Calculated properties

formula & space group & theory & states at the Fermi level [per eV per atom] \\
\hline
BiLa$_6$Si$_2$Te$_3$ & C2/m, monoclinic & r2SCAN+rVV10 & 0.24 \\
CuIrMg$_4$ & I422, tetragonal & r2SCAN & 0.18 \\
AuPdZn & Cm, monoclinic & r2SCAN & 0.21 \\
Mg$_6$YZn$_2$ & P4/mmm, tetragonal & r2SCAN & 0.52 \\
AlMn$_2$ & Cmcm, orthorhombic & r2SCAN & 0.68 \\
Ga$_5$Pt$_{11}$ & P2/m, monoclinic & r2SCAN & 0.39 \\
YbPd(CO3)2 & P-1 & r2SCAN & 0.50 \\
Ag$_2$Cl$_4$Na & Imma, orthorhombic & r2SCAN+rVV10 & 0.50 \\
Ge$_6$PtYb$_2$ & Amm2, orthorhombic & r2SCAN & 0.62 \\
Ag$_6$BaY$_5$ & Cmmm, orthorhombic & r2SCAN & 0.64 \\
IrSb$_2$Sr & Immm, orthorhombic & r2SCAN+rVV10 & 0.35 \\
Ag$_2$Cl$_9$HgRb$_3$ & P$\bar{3}$m1, trigonal & r2SCAN+rVV10 & 0.21 \\
Al$_2$GeY & P4/mmm, tetragonal & r2SCAN & 0.33 \\
OSc$_3$Zn$_3$ & Fd$\bar{3}$m, cubic & r2SCAN & 0.51 \\
Ta2S & P4/nmm & r2SCAN+rVV10 & 0.61 \\
AcOs$_2$Si$_2$ & I4/mmm, tetragonal & r2SCAN & 0.33 \\
BaPdZn$_3$ & Cmcm, orthorhombic & r2SCAN & 0.35 \\
In$_2$Li$_7$ & P$\bar{3}$m1, trigonal & r2SCAN & 0.45 \\
Cd$_2$Sb$_2$Yb & P$\bar{3}$m1, trigonal & r2SCAN+rVV10 & 0.17 \\
GeLa$_2$Ni$_2$Si & P4mm, tetragonal & r2SCAN & 0.71 \\
CaMgNi2Ge2 & P-3m1 & r2SCAN & 0.45 \\
AgBa$_2$NZn & P2$_1$/m, monoclinic & r2SCAN+rVV10 & 0.53 \\
I$_2$Pu & P6$_3$mc, hexagonal & r2SCAN+rVV10 & 0.62 \\
Hf3AgC & Cmcm & r2SCAN & 0.50 \\
CuLa$_4$Ni$_2$ & Cc, monoclinic & r2SCAN & 0.81 \\
HfMoNb & I4mm, tetragonal & r2SCAN & 1.26 \\
B$_4$CrFe$_2$ & Immm, orthorhombic & r2SCAN & 0.29 \\
NPtTi$_2$Zr & P4/mmm, tetragonal & r2SCAN & 0.61 \\
B2 TbZn & - & r2SCAN & 0.98 \\
Y2Ir4SnGe3 & P-4m2 & r2SCAN & 0.45 \\
BaCrS3 & Cm & r2SCAN & 0.62 \\
Co$_2$La$_5$Pd & I4/mcm, tetragonal & r2SCAN & 0.79 \\